Lu4S3Si in I4/mmm, no. 139
functional: r2SCAN+rVV10
particle elongation (Gibbs–Wulff construction): 1.06
flatness of the equilibrium crystal habit: 1
surface energy weighted by Wulff facet area fractions: 0.98 J m-2
5 nm particle formation energy: -1.708 eV/atom
ECS sphericity: 0.81
A({001})/A_total from the Wulff construction: 31.2 %

In4PtSr in Cmcm, no. 63
functional: r2SCAN+rVV10
particle elongation (Gibbs–Wulff construction): 1.03
flatness of the equilibrium crystal habit: 1
percentage area of the main crystallographic form in the equilibrium habit: 31 %
surface energy weighted by Wulff facet area fractions: 0.973 J m-2
5 nm particle formation energy: -0.432 eV/atom
ECS sphericity: 0.96

Zr3O in R-3c
functional: DFT-r2SCAN
particle elongation (Gibbs–Wulff construction): 1.07
flatness of the equilibrium crystal habit: 1
surface energy weighted by Wulff facet area fractions: 1.88 J m-2
5 nm particle formation energy: -1.257 eV/atom
ECS sphericity: 0.96

C3Mo2Y2 in C2/m, no. 12
functional: DFT-r2SCAN
particle elongation (Gibbs–Wulff construction): 1.2
flatness of the equilibrium crystal habit: 1
percentage area of the main crystallographic form in the equilibrium habit: 54 %
surface energy weighted by Wulff facet area fractions: 1.79 J m-2
5 nm particle formation energy: -0.218 eV/atom
ECS sphericity: 0.87

CaO7P2V in P-1, no. 2
functional: r2SCAN+U
particle elongation (Gibbs–Wulff construction): 1.092
flatness of the equilibrium crystal habit: 1.36
percentage area of the main crystallographic form in the equilibrium habit: 29 %
surface energy weighted by Wulff facet area fractions: 0.66 J m-2
5 nm particle formation energy: -2.726 eV/atom
ECS sphericity: 0.85

Br6CsSc2 in C2/m, no. 12
functional: r2SCAN+rVV10
particle elongation (Gibbs–Wulff construction): 1.26
flatness of the equilibrium crystal habit: 1.08
percentage area of the main crystallographic form in the equilibrium habit: 37 %
surface energy weighted by Wulff facet area fractions: 0.21 J m-2
5 nm particle formation energy: -1.858 eV/atom
ECS sphericity: 0.911

AlIrO4 in P21/c
functional: DFT-r2SCAN
particle elongation (Gibbs–Wulff construction): 1.38
flatness of the equilibrium crystal habit: 1.013
percentage area of the main crystallographic form in the equilibrium habit: 61 %
surface energy weighted by Wulff facet area fractions: 1.59 J m-2
5 nm particle formation energy: -1.734 eV/atom
ECS sphericity: 0.88

B3Co10Ge in Fm-3m, no. 225
functional: DFT-r2SCAN
remark: with most of the surface rearranged
particle elongation (Gibbs–Wulff construction): 1
flatness of the equilibrium crystal habit: 1
percentage area of the main crystallographic form in the equilibrium habit: 42 %
surface energy weighted by Wulff facet area fractions: 2.281 J m-2
5 nm particle formation energy: 0.097 eV/atom
ECS sphericity: 0.97

Bi2SbTe2 in C2/m, no. 12
functional: r2SCAN+D4
particle elongation (Gibbs–Wulff construction): 1.14
flatness of the equilibrium crystal habit: 1.59
percentage area of the main crystallographic form in the equilibrium habit: 34 %
surface energy weighted by Wulff facet area fractions: 0.35 J m-2
5 nm particle formation energy: -0.044 eV/atom
ECS sphericity: 0.88

Ag2Li2Zn in R-3m, no. 166
functional: r2SCAN+rVV10
particle elongation (Gibbs–Wulff construction): 1
flatness of the equilibrium crystal habit: 1.09
percentage area of the main crystallographic form in the equilibrium habit: 27 %
surface energy weighted by Wulff facet area fractions: 0.979 J m-2
5 nm particle formation energy: -0.036 eV/atom
ECS sphericity: 0.96

C2SiTi4 in Cmcm, no. 63
functional: DFT-r2SCAN
particle elongation (Gibbs–Wulff construction): 1.1
flatness of the equilibrium crystal habit: 1.02
percentage area of the main crystallographic form in the equilibrium habit: 52 %
surface energy weighted by Wulff facet area fractions: 2.17 J m-2
5 nm particle formation energy: -0.646 eV/atom
ECS sphericity: 0.89

Ag7Sn3 in C2/m, no. 12
functional: r2SCAN+rVV10
particle elongation (Gibbs–Wulff construction): 1.01
flatness of the equilibrium crystal habit: 1.03
surface energy weighted by Wulff facet area fractions: 0.849 J m-2
5 nm particle formation energy: 0.179 eV/atom
ECS sphericity: 0.92

orthorhombic Fe3B in Pnma
functional: DFT-r2SCAN
particle elongation (Gibbs–Wulff construction): 1.02
flatness of the equilibrium crystal habit: 1.02
surface energy weighted by Wulff facet area fractions: 2.68 J m-2
5 nm particle formation energy: 0.046 eV/atom
ECS sphericity: 0.97

BaAlGe in P-6m2
functional: r2SCAN+rVV10
particle elongation (Gibbs–Wulff construction): 1.03
flatness of the equilibrium crystal habit: 1
surface energy weighted by Wulff facet area fractions: 0.74 J m-2
5 nm particle formation energy: -0.416 eV/atom
ECS sphericity: 0.91

spinel CuRh2Se4
functional: r2SCAN+rVV10
particle elongation (Gibbs–Wulff construction): 1
flatness of the equilibrium crystal habit: 1
surface energy weighted by Wulff facet area fractions: 0.985 J m-2
5 nm particle formation energy: -0.330 eV/atom
ECS sphericity: 0.97

Sc2Rh3Sn in P-3m1
functional: DFT-r2SCAN
particle elongation (Gibbs–Wulff construction): 1.07
flatness of the equilibrium crystal habit: 1
percentage area of the main crystallographic form in the equilibrium habit: 42 %
surface energy weighted by Wulff facet area fractions: 1.46 J m-2
5 nm particle formation energy: -0.778 eV/atom
ECS sphericity: 0.93

tetragonal Heusler FeRh2Sn
functional: DFT-r2SCAN
particle elongation (Gibbs–Wulff construction): 1
flatness of the equilibrium crystal habit: 1.06
surface energy weighted by Wulff facet area fractions: 1.53 J m-2
5 nm particle formation energy: -0.192 eV/atom
ECS sphericity: 0.90

Pd2SnSr2 in C2/c, no. 15
functional: r2SCAN+rVV10
particle elongation (Gibbs–Wulff construction): 1.01
flatness of the equilibrium crystal habit: 1.03
percentage area of the main crystallographic form in the equilibrium habit: 19 %
surface energy weighted by Wulff facet area fractions: 0.889 J m-2
5 nm particle formation energy: -0.584 eV/atom
ECS sphericity: 0.96

Sc9Te2 in Cmc2_1, no. 36
functional: r2SCAN+rVV10
particle elongation (Gibbs–Wulff construction): 1.03
flatness of the equilibrium crystal habit: 1.16
percentage area of the main crystallographic form in the equilibrium habit: 23 %
surface energy weighted by Wulff facet area fractions: 1.265 J m-2
5 nm particle formation energy: -0.283 eV/atom
ECS sphericity: 0.95

Zn2Ge3O8 in P4332
functional: DFT-r2SCAN
particle elongation (Gibbs–Wulff construction): 1
flatness of the equilibrium crystal habit: 1
surface energy weighted by Wulff facet area fractions: 1.17 J m-2
5 nm particle formation energy: -1.679 eV/atom
ECS sphericity: 0.95

B1 titanium(IV) carbide
functional: DFT-r2SCAN
particle elongation (Gibbs–Wulff construction): 1
flatness of the equilibrium crystal habit: 1
percentage area of the main crystallographic form in the equilibrium habit: 100 %
surface energy weighted by Wulff facet area fractions: 1.785 J m-2
5 nm particle formation energy: -0.812 eV/atom
expt.: mean surface energy = 1.19 J/m² (face)

CN3Ti6 in P2_1/m, no. 11
functional: DFT-r2SCAN
particle elongation (Gibbs–Wulff construction): 1.02
flatness of the equilibrium crystal habit: 1.276
percentage area of the main crystallographic form in the equilibrium habit: 26 %
surface energy weighted by Wulff facet area fractions: 2.19 J m-2
5 nm particle formation energy: -1.191 eV/atom
ECS sphericity: 0.90

Hf5NiSb3 in P6_3/mcm, no. 193
functional: r2SCAN+rVV10
particle elongation (Gibbs–Wulff construction): 1.17
flatness of the equilibrium crystal habit: 1
percentage area of the main crystallographic form in the equilibrium habit: 55 %
surface energy weighted by Wulff facet area fractions: 1.53 J m-2
5 nm particle formation energy: -0.368 eV/atom
ECS sphericity: 0.93

ScNiSi in Pnma
functional: DFT-r2SCAN
particle elongation (Gibbs–Wulff construction): 1.17
flatness of the equilibrium crystal habit: 1.08
percentage area of the main crystallographic form in the equilibrium habit: 38 %
surface energy weighted by Wulff facet area fractions: 1.731 J m-2
5 nm particle formation energy: -0.703 eV/atom
ECS sphericity: 0.93